Computed values

Au2CuPdIn3Sn [Pmm2, No. 25] ((3,3) superlattice) was studied in PBEsol (remark: doubtful: it includes the strain energy of another functional's geometry), where its E_f equals -0.21 eV/atom.
Within PBE0@PBE, a 2D slab of GaTe is found to have a calculated bandgap energy of 2.85 eV.
Within PBE+D2, a sheet of MoSe2 (two layers, turned 180°, Se over Se) is found to have an E_vac − E_CBM of 3.89 eV.
Within PBE+D3(BJ), a 2D slab of InSbSe2Te (bilayer, one layer rotated by 180°, Te directly above Se) (remark: doubtful) is found to have an ionization energy of 5.62 eV.